Formula  Space group  Case  Method  Remark  Result
tetragonal Bi3Pd12Pt  P4/mmm, #123  neutral Pt on the Bi site (Pt_Bi) (site 2 of 2), 32-atom cell, from the pure elements  r2SCAN  -  E_form 1.0 eV
rhombohedral Al2Ag5  R-3m, #166  (10-11) facet, 10.0 Å film  vdW-DF3-opt1  doubtful: the cells may differ in a second way, such as a distortion that only some of them made, so their differences needn't come from the stated change  work function Φ 4.5 eV
monoclinic BiSnSbTe4  P2/m, #10  -  HSE06  -  theoretical band gap 0.7 eV
tetragonal Pd8Ti  I4/mmm, #139  (001) facet, 3.9 Å film  r2SCAN  -  specific surface energy 1.8 J m-2